Computed values

orthorhombic Ag3SbS4 (010) surface [Pmn2_1] / r²SCAN+rVV10 / ionization energy 5.80 eV
tetragonal Pr2PbSe4 (100) surface [I-42d] / r²SCAN+rVV10 / surface energy 0.63 J/m²
Sr3Al2As4 [C2/c] / strained cells' levels (r²SCAN, without spin-orbit coupling) / electrons' deformation potential 2.2 eV
chalcopyrite CdGeP2 [I-42d] / r²SCAN with independent particles and HSE06's gap, where absorption reaches 1 per μm / photon energy at which absorption reaches 1 per μm 1.89 eV
stannite-type CZTS (001) surface / DFT-r2SCAN (remark: may be polar) / surface energy 1.15 J/m²
CuCrSnS4 [Imma], (011) surface / DFT-r2SCAN / surface energy 0.54 J/m²
trigonal TiYSbO6 [P312] / r²SCANh (remark: without LO-TO splitting) / highest zone-center phonon 705 cm⁻¹
orthorhombic La2CN3Cl [Cmmm] / DFT-r2SCAN / computed band gap 2.11 eV
rhombohedral GaSc3O6 [R-3] / a photodiode's simulation (drift-diffusion, with HSE06's gap and carriers and r²SCAN's spectrum) / bandwidth-efficiency product 0.00 GHz / quantum efficiency at 850 nm 0.00 %
tetragonal ordered Mg0.2Hg0.8Te [I-4] / a fit to the RPA's screening (on r²SCAN's bands) / inverse range of the screening 1.11 Å⁻¹
MgFeAl5 [P4/mmm] / DFT-r2SCAN / magnetic moment 0.00 μB per atom
cubic PdMgF6 [Fm-3m] / DFT-r2SCAN / formation energy -2.31 eV per atom
monoclinic Ti8C3N4 [C2/m] / DFT-r2SCAN / formation energy -1.51 eV per atom
rhombohedral MoMgF6 [R-3] / DFT-r2SCAN / formation energy -3.15 eV per atom
Cu2HgGeSeS3 [Cm], temperature: 300 / Boltzmann equation in the hybrid HSE06 / mean lattice thermal conductivity at 300 K by the Boltzmann equation in HSE06 1.90 W/(m K) / lattice thermal conductivity in its worst direction at 300 K by the Boltzmann equation in HSE06 1.36 W/(m K) / ratio of the best direction's lattice thermal conductivity to the worst's at 300 K by the Boltzmann equation in HSE06 1.64 / mean width of the phonons, as a share of their frequency, at 300 K by the Boltzmann equation in HSE06 3.66 % / share of the lattice thermal conductivity that is tunnelling between modes at 300 K by the Boltzmann equation in HSE06 5.50 %
tetragonal Th4Si3S [I4/mmm] / r²SCAN+rVV10 / plasma frequency along a 3.53 eV / plasma frequency along b 3.53 eV / plasma frequency along c 2.94 eV / highest plasma frequency of any direction 3.53 eV
orthorhombic MoTa [Cmmm] / the Boltzmann equation for a metal (r²SCAN, scaled by Ziman's formula, with PBEsol's spin-orbit correction) / phonon-limited resistivity at 77 K by Ziman's formula in r2SCAN, with any correction for spin-orbit coupling 1.01 μΩ cm
trigonal ZnMg2P2 (0001) surface [P3m1] / DFT-r2SCAN / surface energy 0.71 J/m²
SrW4O12 [Im-3m] / DFT-r2SCAN / shear modulus 139 GPa / Young's modulus 351 GPa
HgGa2Se3 [P21/m] / DFT-r2SCAN / electronic permittivity by r2SCAN 5.14
monoclinic WPb2O5 [P2_1/c] / a photodiode's simulation (drift-diffusion, with HSE06's gap and AMSET on r²SCAN's bands) / photodiode bandwidth 0.28 GHz / bandwidth-efficiency product 0.28 GHz / saturation current density 34.5 A/cm² / quantum efficiency at 248 nm 100 %
Ta2Nb2C3 [C2/m] / the bands' velocities (r²SCAN, with PBEsol's spin-orbit correction) / plasma energy in r2SCAN, with any correction for spin-orbit coupling 4.20 eV
orthorhombic Ga3LaSr [Cmcm], no spin / r²SCAN+rVV10 / computed band gap 0.00 eV
monoclinic Nd2PbSi2Se8 (11-1) surface [Cc] / r²SCAN+rVV10 / surface energy 0.43 J/m²
monoclinic SnZrSe4 [P2/m] / DFT-r2SCAN / formation energy -0.94 eV per atom
Ti7WN8 [Fm-3m] / DFT-r2SCAN / volume 9.5 Å³ per atom
Ta5Ga3 [I4/mcm] / the bands' velocities (r²SCAN, with PBEsol's spin-orbit correction) / plasma energy in r2SCAN, with any correction for spin-orbit coupling 3.40 eV
cubic GaZr3C4 [Pm-3m] / DFT-r2SCAN / ratio of the second-greatest to the greatest of the three principal plasma energies 1 / share of sunlight that a flat surface absorbs 44 % / transmittance of daylight through a film 10 nm thick 29 % / plasmonic quality −ε1/ε2 at 532 nm 0.00 / reflectance at 532 nm 46 % / contrast of the reflectance between polarisations at 532 nm 0 points
tetragonal GaFeTa4 (210) surface [P4/mcc] / DFT-r2SCAN / surface energy 2.78 J/m²
PbGa2O4 [Ama2], (010) surface / r²SCAN+rVV10 / surface energy 1.09 J/m²
tetragonal Nb19ZrBa8O36 [P4/mmm] / DFT-r2SCAN / formation energy -2.85 eV per atom
ilmenite-type LiNbO3 [R-3], temperature: 300, carriers: holes, doping: 19 / DFT-r2SCAN / longitudinal modulus, as AMSET was given it 145 GPa